| Crystal | Symmetry | Case | Method | Remark | Electron effective mass [m₀] |
|---|---|---|---|---|---|
| alpha-trilithium nitride | - | biaxially strained by +1% in the (0001) plane, cell otherwise fixed | AM05 | - | 0.28 |
| SnSiC₂ | P6₃mc | - | PBE+D3(BJ) | - | 0.31 |
| ScSbSe₂Te | R3m | ε_[11̄00] = +2.25%, uniaxial | PBE+D2 | doubtful | 0.57 |
| zinc aluminum selenide | I4̄ | -3% axial strain along [001] at fixed cross-section | r2SCAN | - | 0.27 |
| K3HI2 | P4/mmm | on the lattice of Rb3HI2 | r2SCAN+D3(BJ) | - | 0.49 |
| GaAlBN3 | P3m1 | at 3 GPa | LAK | - | 0.42 |
| In₂GaAlO₆ | Cm | biaxially strained by -3.6% in the (100) plane | LDA | - | 0.24 |
| Ge₃Si₃N₈ | R3̄m | - | rSCAN | - | 0.34 |